1. polar o-phase (Pca21) Hf0.5Zr0.5O2 (111) layer between two grounded Pt (111) contacts, 6 cation planes thick, ordered alloy, fcc Pt strained to fit the film, abrupt single-domain model, polarization counted from cubic fluorite, with 1/2 H added for each outermost cation at its top interface, polarized toward the top interface, at the interface that the polarization points away from: r2SCAN+rVV10 (remark: not checked against measurements; an electrode reconstructed) number of contacts from film Zr to electrode Pt, normalized by interface area 8.8 per nm², d_min(Zr_film–Pt_electrode) 3.10 Å, interatomic distance averaged over Zr(film)···Pt(electrode) contacts 3.33 Å